Calculated properties

Q: What does PBEsol give for Cu4Mg2BaGe2 (No. 123)?
A: The formation energy is -0.2 eV/atom.

Task: estimate the r2SCAN result for Sr2H6BI (No. 160).
Answer: formation energy -0.7 eV/atom

Q: What does r2SCAN give for WLiNaO4 (No. 74)?
A: The formation energy is -2.3 eV/atom.

Task: estimate the r2SCAN+rVV10 result for RuCoBaP2 (No. 119).
Answer: formation energy -1.0 eV/atom